## TiRhSi in P-62m
r²SCAN results
ε$_{1}$ at 633 nm: 4.0
imaginary permittivity ε″ at 633 nm: 24